MgCd₂Zn₃S₆ [P3m1], under biaxial strain of +2% in the (11-20) plane, other dimensions fixed by evGW@r²SCAN → theoretical smallest direct gap 2.889 eV